First-principles data

shorted capacitor of wurtzite Al0.67Sc0.33N (0001) on Mo(110) and under Ru(0001), 8 cation planes thick, ordered alloy with zigzag chains of the rarer cation, bcc Mo and hcp Ru strained to fit the film, abrupt single-domain model / PBEsol on r2SCAN+rVV10 geometries (remark: not checked against measurements; such voltages were far off in lab checks, mostly with the wrong sign) / built-in voltage V_bi (top minus bottom electron barrier, D = 0): 0.33 V
PbTiO3(001) thin-film capacitor (polar tetragonal P4mm phase) with Ru-terminated RuAl(001) electrodes at zero bias (short circuit), 16 cation planes thick, ending in TiO2 below and PbO above, CsCl-type RuAl strained to fit the film, abrupt single-domain model / r2SCAN+rVV10 (remark: not checked against measurements; the electrode is strained by up to 8.0%; carriers spilled into the film in r2SCAN+rVV10, so barriers and fields reflect a pinned band edge, not the interface; such voltages were far off in lab checks, mostly with the wrong sign) / built-in voltage V_bi (top minus bottom electron barrier, D = 0): 0.17 V
polar Pca2_1 Hf0.5Zr0.5O2(001) slab between the (110) faces of two molybdenum electrodes shorted together, 8-cation-plane ordered-alloy film, bcc Mo electrodes strained to the film's in-plane lattice, abrupt monodomain model, P referenced to cubic fluorite, top electrode's interfacial plane replaced by Pt / r2SCAN+rVV10 (remark: not checked against measurements; an electrode reconstructed; such voltages were far off in lab checks, mostly with the wrong sign) / built-in voltage V_bi (top minus bottom electron barrier, D = 0): 0.98 V
short-circuited TiN(111)/HfO2(001)/TiN(111) capacitor with a polar Pca2_1 film and Ti-terminated electrodes, 8 cation planes thick, rock-salt TiN strained to fit the film, abrupt single-domain model, polarization counted from cubic fluorite, with 1/2 O added and 1/2 H added for each outermost cation at its top interface / TASK on r2SCAN+rVV10 geometries (remark: not checked against measurements; such voltages were far off in lab checks, mostly with the wrong sign) / built-in voltage V_bi (top minus bottom electron barrier, D = 0): -0.08 V